Computed values

According to HSE06 hybrid DFT, Hf2BiNaO6 [C2/m] has a ⟨dNN⟩ (Hf site, 5-fold coordination) of 2.040 angstrom.